Simulation summary

Q: What does rVV10 give for a neutral S vacancy (site 2 of 5) in Hf4S5Se2Te (space group Cm) (24-atom cell, from the pure elements)?
A: The energy of formation is 4.41 eV.

Q: What does HSE06 give for the (110) surface of WPt2Ni2 (space group C2/m) (9.5 Å film)?
A: The calculated E_g is 0.00 eV.

Task: estimate the vdW-DF2 result for a chlorine-on-carbon substitution (site 1 of 4) in trigonal ZrHf5C4N2 (space group P3m1, trigonal) (1 in 16).
Answer: near-Fermi-level density of states (DOS, window half-width ≈ 0.4 eV) 0.201 states/eV per atom

Task: estimate the PBEsol result for a cadmium-on-vanadium substitution in orthorhombic V2CaO4 (space group Cmcm, orthorhombic) (1 in 12) (remark: doubtful: the cells may be in different spin or electronic states, so their differences needn't come from the stated change).
Answer: ΔE_sub 3.64 eV

Q: What does PBEsol give for a (110)-oriented surface of tetragonal AgLa2Sr (space group P4mm, tetragonal) (5.3 Å film)?
A: The work function φ is 2.66 eV.

Task: estimate the r2SCAN result for orthorhombic GaZn5Mn2 (space group Pbam, orthorhombic).
Answer: lattice parameter along the a axis 5.400 angstrom, unit cell dimension b 10.80 angstrom and c-axis length 3.804 angstrom

Task: estimate the HSE06 result for neutral antisite scandium on the zirconium sublattice in hexagonal Ga2Pd4ZrSc (space group P-6m2, hexagonal) (32-atom cell, from the pure elements) (remark: doubtful: it includes the strain energy of another functional's geometry).
Answer: energy of formation -0.37 eV

Q: What does HSE06 give for a thin (100)-oriented layer of ZnAuNi2 (about 8 Å thick (on the ordered crystal's own axes), with Cu for the outermost Au)?
A: The maximum atom-resolved spin moment is 0.969 μB.

Q: What does HSE06 give for a bismuth-on-vanadium substitution in L12 Co3V (1 in 8)?
A: The ΔE_sub is 2.51 eV.

Task: estimate the r2SCAN+rVV10 result for tetragonal NiPt8 (space group I4/mmm, tetragonal).
Answer: enthalpy of formation -0.04 eV/atom

Task: estimate the WC result for tetragonal SnGaIr2Ba (space group P4/nmm, tetragonal).
Answer: near-Fermi-level density of states (DOS, window half-width ≈ 0.2 eV) 0.432 states/eV per atom

Q: What does r2SCAN+SOC give for a (100)-oriented surface of tetragonal Ga2PtIrBa (space group P4/nmm, tetragonal) (6.6 Å film)?
A: The work function φ is 3.52 eV.

Q: What does HSE06 give for a nitrogen-on-carbon substitution in hexagonal ZrHfCS (space group P-6m2, hexagonal) (1 in 8)?
A: The near-Fermi-level density of states (DOS, window half-width ≈ 0.4 eV) is 0.206 states/eV per atom.

Q: What does PBEsol give for the (010) surface of CsSnFBr2 (space group P21/m) (8.7 Å film)?
A: The specific surface energy is 0.17 J/m^2.

Q: What does LDA give for a (100)-oriented surface of tetragonal MnSr2O3Cl (space group P4/nmm, tetragonal) (7.7 Å film)?
A: The total magnetic moment per atom is 0.57 Bohr magnetons per atom.

Task: estimate the r2SCAN+SOC result for the (110) surface of IrRh (space group Pmmn) (11.0 Å film).
Answer: specific surface energy 2.40 J/m^2

Task: estimate the BEEF-vdW result for a (110)-oriented surface of tetragonal scandium monotelluride (ScTe) (space group P4/nmm, tetragonal) (5.6 Å film).
Answer: work function φ 3.86 eV

Q: What does PBEsol give for a (101)-oriented surface of tetragonal Al5RhRu4 (space group P4/mmm, tetragonal) (8.7 Å film)?
A: The specific surface energy is 2.86 J/m^2.

Q: What does BEEF-vdW give for an antimony-on-titanium substitution (site 1 of 2) in 6H-barium titanate (1 in 6) (remark: doubtful)?
A: The net spin magnetisation per cell is 0.294 μB and the maximum atom-resolved spin moment is 0.159 μB.

Q: What does vdW-DF-cx give for the (100) surface of CoPtPdNi (space group I-4m2) (3.8 Å film)?
A: The work function φ is 4.99 eV.

Q: What does optB88-vdW give for Pb3CdS4 (space group Imm2) (remark: without LO-TO splitting)?
A: The highest phonon wavenumber at q = 0 (without LO–TO splitting) is 240 cm⁻¹.

Q: What does PBEsol give for a neutral copper vacancy (4-fold site) in orthorhombic CuCaO2 (space group Cmmm, orthorhombic) (32-atom cell)?
A: The near-Fermi-level density of states (DOS, window half-width ≈ 0.4 eV) is 0.293 states/eV per atom.

Task: estimate the r2SCAN+D4 result for a (10-10)-oriented surface of hexagonal TlMg2 (space group P-62m, hexagonal) (21.1 Å film).
Answer: work function φ 3.86 eV

Task: estimate the MACE-MPA-0 (machine-learned potential) result for cubic SiGeC4N8 (space group P-43m, cubic).
Answer: cell volume per atom 22.8 Å3/atom